Calculated properties

With PBEsol, we obtain for ZrCoGe [P6<sub>3</sub>/mmc] (remark: without LO-TO splitting) a highest phonon wavenumber at q = 0 (without LO–TO splitting) of 288 1/cm.
With PBEsol, we obtain for CsPdO6Br [P312] (+2.25% biaxial strain in the (11-20) plane) a strain energy per atom of 4.657 meV atom⁻¹ and a mean in-plane stress σ<sub>∥</sub> (positive = tensile) of 2.082 GPa.